Computed values

compound & symmetry & system & functional & remark & result \\
\hline
low-cristobalite SiO$_2$ (101) facet terminated by single silanols at 4.9/nm² & - & O atom (in C4H10AlO4; bonded to O and C; accepting an H bond from O) of the adsorbed product of the step O-AlMe(OiPr)* + O3 → O-Al(OiPr)(CH2-OOOH)* (earlier: AlMe2(OiPr) monomer binds at O-H and loses Me as CH4), 0.61 nm⁻² coverage & r2SCAN on r2SCAN+rVV10 geometries & the product may have lower forms & Bader charge on O in the ground state -0.52 e; q$_{Bader}$(O) with the core hole (hole charge included) -0.28 e; change in adsorbate Bader electron population from the ground state to the core-hole state (overestimates electron transfer) 0.12 \\
vacancy on the O sublattice at the 180° ferroelectric domain wall on (010) in polar orthorhombic (Pca2₁) Hf$_{0.5}$Zr$_{0.5}$O$_2$ & - & with the tetragonal pattern kept and the polar layers in register, cations ordered in planes that alternate along c, at +1% biaxial strain across the polar axis, charge +2, defect at (0.25, 0.75, 0.25) of the non-polar parent's cell, 3-fold O site, one defect per 53 Å² of wall & HSE06 on r2SCAN+rVV10 geometries & not checked against measurements; the periodic cell distorts the wall's potential step; uncorrected for its images' field, which can attract the wall & absolute energy difference between the two domains 0.012 eV \\
RhAl & Pm-3m & randomly placed Cl atoms on Rh sites, 2.8 per 100 lattice sites, or 6% of the Rh sites & LDA on PBEsol geometries & many defects may have changed form on relaxing & density of states at the Fermi level 0.24 states/(eV atom) \\
a free-standing (100) film of 3 cation layers cut from antipolar orthorhombic (Pbca) HfO2 & - & indexed on a 10.0 × 5.2 × 5.0 Å cell, bare & r2SCAN+rVV10 & this method missed its lab check; it may have no barrier to the lower form; only metastable & deviation of the cation interplanar spacing d_1,2 from its bulk value (planes indexed from the higher-vacuum-level surface) -1.1 %; deviation of the cation interplanar spacing d_2,3 from its bulk value (planes indexed from the higher-vacuum-level surface) -0.8 % \\
amorphous oxide with a metal composition of In:Ga:Zn = 2:1:3 & - & Zn atom (bonded to 4 O; 3.55 Å from the defect) at an O vacancy holding one H (charge -1; as H on metal; the missing O was bonded to 1 In and 2 Zn; nearest metals Zn at 1.9 Å, Zn at 2.2 Å, In at 2.4 Å, In at 2.8 Å and Zn at 3.1 Å) & HSE06 on r2SCAN geometries & such values missed their lab check; a learned potential made the glass; it may ionize in a larger cell; metals trap two of the electrons, and in HSE06 such forms are almost never as stable as charge +1 & ⁶⁷Zn NQCC (C_Q) 23.3 MHz \\
4H-SiC & - & Ru$_\text{Si}$, charge-state-specific ground-state geometry & HSE06 & not checked against measurements & thermodynamic transition level ε(0/-1) relative to the valence band maximum at a hydrostatic volumetric strain of -1.5% 2.708 eV; thermodynamic transition level ε(0/-1) relative to the valence band maximum at a hydrostatic volumetric strain of +1.5% 2.665 eV; (0/-1) charge transition level above the VBM at -2% biaxial strain in the (001) plane 2.554 eV; (0/-1) charge transition level above the VBM at +2% biaxial strain in the (001) plane 2.628 eV; (0/-1) charge transition level above the VBM at -1% strain under uniaxial stress along [100], most favorable defect orientation 2.610 eV; (0/-1) charge transition level above the VBM at +1% strain under uniaxial stress along [100], most favorable defect orientation 2.658 eV \\
splitting of PtBr(CO)⁺ in vacuum into neutral PtBr and the CO cation & - & - & ωB97M-V//ωB97X-D3(BJ) & not checked against measurements & E$_{diss}$ at 0 K 6.91 eV \\
amorphous TiO$_2$ with 4.1 OH/nm² & - & reaction O-[C3H9Si]* + HfCl4 → O-HfCl3* + [C3H9Si]Cl at a full inhibitor layer of (dimethylamino)trimethylsilane (bound by SiMe3(NMe2) + H* → SiC3H9* + C2H7N; 3.4 per nm²), in-plane cell area 1.46 nm² & r2SCAN+rVV10 & not checked against measurements; one patch of a glass that a learned potential made & ΔE, separated reactants → separated products -0.61 eV \\
gas-phase dissociative electron attachment e⁻ + InMe2(NH2) → InMe(NH2) + CH3⁻ & - & - & B2GP-PLYP-D3(BJ)//ωB97X-D3(BJ) & not checked against measurements & thermodynamic threshold energy at 0 K 2.72 eV \\
the gas-phase dissociative ionization e⁻ + CF3OCHF2 → CF3O⁺ (much stretched) + CHF2 + 2 e⁻ & - & parent molecule: difluoromethyl trifluoromethyl ether & CCSD(T)//ωB97X-D3(BJ) & DFT may falsely share the charge between the ion's pieces & thermodynamic threshold energy at 0 K 17.37 eV \\
HfO$_2$:Nb,N (P21/c monoclinic) with 3.12% cation-site Nb and 1.56% anion-site N & - & no applied stress, one SQS realization with cell contents Hf$_{31}$NbO$_{63}$N & LDA & not checked against measurements & ε$_∞$ (mean) 5.10 \\
unsupported (111) nanosheet comprising 5 cationic layers of orthorhombic Pca21-Hf$_{0.5}$Zr$_{0.5}$O$_2$ & - & P ∥ c, alternating Hf/Zr planes, 4 HF(ads)/45 Å² on each face & one-shot HSE06 on r2SCAN+rVV10 orbitals and geometries & not checked against measurements; some molecules are loosely bound and turn easily; sensitive to the arrangement of H & change in ionization potential relative to the bare film (from the bulk VBM, averaged over both surfaces) -0.03 eV \\
O$_2$ on Ru(0001) with preadsorbed ethylbenzene (1.3 molecules/nm²) & - & 1.59 nm² cell, PhEt: ethylbenzene & r2SCAN+rVV10//rev-vdW-DF2 & the same calculation in rev-vdW-DF2 missed its lab check on clean surfaces; an adsorbed state may be short-lived & E$_{ads}$ (negative if bound) -2.21 eV \\
C$_2$F$_4$ on unpassivated, bare Cu(111) & - & not dissociated, surface concentration 1.14E14 cm-2 & vdW-DF2 & - & shortest C-Cu bond length between adsorbate and surface 2.04 Å \\
Zn(OH)$_4$²⁻ (aq) & - & tetrahedral configuration, multiplicity 1 & B3LYP-D4/C-PCM with no outer waters & - & length of the O–H bond to the most positive H atom 0.967 Å; ZPE correction 121.9 kJ/mol; ν$_{sym}$(Zn–ligand) in the harmonic approximation 435 cm^-1; number of atoms coordinated to Zn 4 \\
rearranged NH$_2$/NH-terminated amorphous Si$_3$N$_4$ after replacement of 0.9 NH$_2$/nm² with F & - & reaction NH2(surface) + HF(g) → F(surface) + NH3(g), 1.16 nm² slab cell & r2SCAN+rVV10 & not checked against measurements; its edge-sharing tetrahedra may be unusually reactive; one patch of a glass that a learned potential made & average reaction energy from zero to this coverage -1.09 eV \\
Si-I & - & (H$_\text{i}$–C$_\text{i}$) defect complex, charge 0, spin 1/2, about C1 symmetry, nucleus: Si with 1 C at 1.84 Å and 2 Si at 2.28 Å, with the most spin & r2SCAN on HSE06 geometries & the isotropic part lacks core polarization & isotropic hyperfine interaction with the ²⁹Si nucleus -194 MHz; anisotropic ²⁹Si hyperfine constant b (A∥ = a + 2b) -47.1 MHz \\
aqueous [Al(C2H6O7P2)(H2O)5]⁺ & - & octahedral, singlet, ligand bound by 1 phosphoryl O, protonated at alcohol O and phosphoryl O ×2; ligand, in any protonation state: 1-hydroxyethane-1,1-diphosphonate & ωB97M-V/SMD//B3LYP-D4 with no outer waters & - & E$_{HOMO}$ -9.800 eV; lowest virtual orbital energy ε$_L$ (possibly a diffuse state) 0.394 eV; continuum solvation energy -544.4 kJ/mol; dipole moment relative to the centre of mass 28.59 D \\
gas-phase ion-pair formation e⁻ + MoCl2(PMe3)2 → MoCl2(PMe3)⁻ + PMe3⁺ + e⁻ & - & - & ωB97M-V//ωB97X-D3(BJ) & not checked against measurements; a ground state's spin is unsure & thermodynamic threshold energy at 0 K 8.41 eV \\
bare W(100) & - & one impact of a neutral 8 eV He atom, incident along the normal, on a line that passes 1.36 Å from W at the top and 1.23 Å from W 1.5 Å below the top, slab at 0 K, at the moment of the greatest force on the projectile & r2SCAN & not checked against measurements; one trajectory, not a mean & potential energy referenced to the undisturbed surface and a distant projectile 6.41 eV \\
cristobalite-like GeSe$_2$ & I$\bar{4}$2d & Mg$_\text{Ge}$ & r2SCAN+rVV10 & - & Bader charge of the Mg atom in charge state 0 1.65 e; Bader charge of the Mg atom in charge state -2 1.63 e \\
gaseous Co(OAc)2 & - & name: bis(acetato)cobalt & ωB97X-D3(BJ) & - & stockholder (Hirshfeld) charge on Co 0.50 e; Hirshfeld charge on each acetato ligand -0.25 e; Hirshfeld spin population ρ$_{spin}$(Co) 2.71; Hirshfeld spin population on each acetato ligand 0.14 \\
amorphous form of InGaZnO$_4$ & - & O atom (neighbours Zn at 1.95 Å (which has 4 O), Ga at 1.95 Å (5 O), In at 2.15 Å (5 O), Zn at 2.22 Å (4 O); 2.44 Å from the defect) at interstitial H (charge 0; as H on metal; nearest metals Zn at 1.6 Å, In at 2.0 Å, Zn at 2.5 Å, Zn at 2.7 Å and Ga at 3.0 Å) & LAK on r2SCAN geometries & a learned potential made the glass; the structure isn't a minimum in HSE06; this form is never the stable one in HSE06 & s-channel spin population in the atom's projector augmented-wave sphere 0.004 electrons; p component of the local spin magnetization in the PAW sphere 0.093 electrons \\
gas-phase reaction In(NMe2)(OiPr)2 → In(OiPr)2 + NMe2 & - & - & a collision-limit estimate on PBE0-D3(BJ) & not checked against measurements & maximum possible log10 k∞ at 200 °C, k∞ in s⁻¹ -3.3; maximum possible log10 k∞ at 300 °C, k∞ in s⁻¹ 0.6; maximum possible log10 k∞ at 400 °C, k∞ in s⁻¹ 3.4 \\